Ge(W)⁰ (next to 3 Ge and 7 Si) in orthorhombic W3Mo2GeSi9 (space group Fmm2, No. 42) (45-site supercell, all Δμ = 0 relative to the elemental phases) was studied in BEEF-vdW (remark: doubtful: it includes the strain energy of another functional's geometry), where its E_form equals 5.04 eV.

Within r2SCAN-L, a neutral Li interstitial in Si5Ge3Sn2 (space group Imm2) (30-atom cell, from the pure elements) (remark: doubtful: it includes the strain energy of another functional's geometry) is found to have an E_form of 0.24 eV.

V(Si)⁰ (site 5 of 5) in tetragonal ordered MoGe0.75Si1.25 (space group P4mm, No. 99) (48-site supercell, all Δμ = 0 relative to the elemental phases) was studied in DFT (r2SCAN), where its E_form equals 2.88 eV.

Within DFT (r2SCAN), a neutral Sr vacancy in SrAuO2 (space group C2/m) (24-atom cell, from the pure elements) is found to have an E_form of 8.14 eV.

Within PET-OMat-S (machine-learned potential), V(Bi)⁰ (site 1 of 2) in rhombohedral MnBi2GeS6 (space group R3, No. 146) (30-site supercell, all Δμ = 0 relative to the elemental phases) (remark: not the ground state) is found to have an E_form of 1.57 eV.

Within hybrid DFT (HSE06), a neutral Au vacancy (4-fold site) in La2AgAu3Sn4 (space group P-4m2) (30-atom cell, from the pure elements) (remark: doubtful: it includes the strain energy of another functional's geometry) is found to have an E_form of 1.33 eV.

Y(i)⁰ in trigonal Y3NiIn3Si2 (space group P31m, No. 157) (27-site supercell, all Δμ = 0 relative to the elemental phases) was studied in PET-OMat-S (machine-learned potential), where its E_form equals 4.37 eV.

Within DFT (r2SCAN), Te(i)⁰ in triclinic Sn3Ge5SeTe7 (space group P1, No. 1) (32-site supercell, all Δμ = 0 relative to the elemental phases) (remark: doubtful: it includes the strain energy of another functional's geometry) is found to have an E_form of 3.35 eV.

A neutral Mn-on-Ti antisite (8-fold site) in Ti3MnPd4 (space group P4/mmm) (32-atom cell, from the pure elements) was studied in DFT (r2SCAN) (remark: doubtful: it includes the strain energy of another functional's geometry), where its E_form equals 0.46 eV.

Li(i)⁰ in monoclinic Ga6N3P2As (space group Pm, No. 6) (24-site supercell, all Δμ = 0 relative to the elemental phases) was studied in PET-OMAD-S (machine-learned potential), where its E_form equals -0.31 eV.

Within DFT-PBEsol, a neutral Ni vacancy (next to 2 Mo and 10 Ni) in MoNi8 (space group I4/mmm) (27-atom cell, Mo-rich) is found to have an E_form of 1.70 eV.

Within SevenNet-l3i5+D3(BJ) (machine-learned potential), V(O)⁰ in a sheet of CaOCl (24-site supercell, all Δμ = 0 relative to the elemental phases) is found to have an E_form of 0.94 eV.

Within DFT (r2SCAN), a neutral P interstitial in YNi2GeP (space group I4mm) (25-atom cell, from the pure elements) is found to have an E_form of 3.14 eV.

Within rVV10, a neutral Te vacancy (next to 3 Sb) in BiSb2Te3 (space group P-3m1) (48-atom cell, from the pure elements) is found to have an E_form of 1.75 eV.

C(i)⁰ in orthorhombic V5Co (space group Cmmm, No. 65) (36-atom cell, Co-rich growth conditions) was studied in hybrid DFT (HSE06) (remark: doubtful: it includes the strain energy of another functional's geometry), where its E_form equals -1.15 eV.

Within DFT-PBEsol, V(Sr)⁰ in tetragonal SrFeRhAs2 (space group I-4m2, No. 119) (25-site supercell, all Δμ = 0 relative to the elemental phases) is found to have an E_form of 2.69 eV.